{"formula": "monoclinic intermetallic CoNi3Cu2", "sg": "P2/m, no. 10", "xc": "MS-B86bl", "remark": "doubtful: it includes the strain energy of another functional's geometry", "formation energy per atom [eV per atom]": 0.0}
{"formula": "monoclinic ordered BeSnP1.5Sb0.5", "sg": "C2, no. 5", "xc": "HSE06", "formation energy per atom [eV per atom]": -0.2}
{"formula": "TlCl2Br", "sg": "Cm", "xc": "vdW-DF-cx", "formation energy per atom [eV per atom]": -0.9}
{"formula": "monoclinic Al4NP2As", "sg": "Cm, no. 8", "xc": "r2SCAN", "formation energy per atom [eV per atom]": -0.7}
{"formula": "triclinic Mg5ZnTeS2Se3", "sg": "P1, no. 1", "xc": "LDA", "formation energy per atom [eV per atom]": -1.1}
{"formula": "CsRbLi3I5", "sg": "Cm", "xc": "HSE06", "formation energy per atom [eV per atom]": -1.5}
{"formula": "rhombohedral ordered Mg0.5Cd0.25Zn0.25Se", "sg": "R3m, no. 160", "xc": "r2SCAN", "formation energy per atom [eV per atom]": -1.0}
{"formula": "Ta4CN3", "sg": "Cmm2", "xc": "PBEsol", "formation energy per atom [eV per atom]": -1.1}
{"formula": "tetragonal MgGa2S4 (magnesium gallium sulfide)", "sg": "P-42m, no. 111", "xc": "HSE06", "formation energy per atom [eV per atom]": -1.0}
{"formula": "HfSi2C3", "sg": "P3m1", "xc": "LDA", "formation energy per atom [eV per atom]": -0.1}
{"formula": "trigonal NaTlS (sodium thallium sulfide)", "sg": "P3m1, no. 156", "xc": "LDA", "formation energy per atom [eV per atom]": -0.7}
{"formula": "orthorhombic Ba2CdO3 (barium cadmium oxide)", "sg": "Immm, no. 71", "xc": "PBEsol", "formation energy per atom [eV per atom]": -2.1}
{"formula": "cubic intermetallic LiNbIrGa", "sg": "F-43m, no. 216", "xc": "r2SCAN", "formation energy per atom [eV per atom]": -0.7}
{"formula": "Hg7S2Se2Te3", "sg": "R3m", "xc": "PBEsol", "formation energy per atom [eV per atom]": -0.1}
{"formula": "Ba8P4SO", "sg": "C2/m", "xc": "PBEsol+D3(BJ)", "remark": "doubtful: it includes the strain energy of another functional's geometry", "formation energy per atom [eV per atom]": -1.4}
{"formula": "CsK3H4S4", "sg": "R3m", "xc": "PBEsol", "formation energy per atom [eV per atom]": -0.8}
{"formula": "orthorhombic intermetallic AuGa", "sg": "Pnma, no. 62", "xc": "MACE-MPA-0 (machine-learned potential)", "formation energy per atom [eV per atom]": -0.2}
{"formula": "monoclinic ordered CdSiP0.5As1.5", "sg": "C2, no. 5", "xc": "SG4", "formation energy per atom [eV per atom]": -0.1}
{"formula": "orthorhombic intermetallic Hf2ZrTa3Ti6", "sg": "Cmmm, no. 65", "xc": "r2SCAN", "formation energy per atom [eV per atom]": 0.1}
{"formula": "Sr2Mg3AsP7", "sg": "Cm", "xc": "LDA", "remark": "doubtful: it includes the strain energy of another functional's geometry", "formation energy per atom [eV per atom]": -0.6}
{"formula": "RbScTe2", "sg": "P63/mmc", "xc": "LDA", "formation energy per atom [eV per atom]": -1.3}
{"formula": "MgPd2In", "sg": "Fm-3m", "xc": "HSE06", "formation energy per atom [eV per atom]": -0.8}
{"formula": "rhombohedral PdMnO2 (palladium manganese oxide)", "sg": "R-3m, no. 166", "xc": "PBEsol", "remark": "doubtful", "formation energy per atom [eV per atom]": -1.2}
{"formula": "monoclinic Sr2TiSnO6 (strontium titanium tin oxide)", "sg": "C2/m, no. 12", "xc": "PBEsol", "formation energy per atom [eV per atom]": -2.8}